Q: What does ωB97X-D3(BJ) give for the gas-phase protonolysis TS for ScBr3 + CH3C(O)OH → Sc(CH3C(O)O)Br2 + HBr (on the S = 0 spin surface)?
A: The breaking Sc–Br bond length is 2.69 angstrom, the Sc-Br Mayer bond order (breaking bond) is 0.51, the breaking H–O bond length is 1.44 angstrom, the H-O Mayer bond order (breaking bond) is 0.17, the distance between the Sc and O atoms of the bond being made is 2.08 angstrom and the Mayer bond order between the bond-forming Sc and O atoms is 0.88.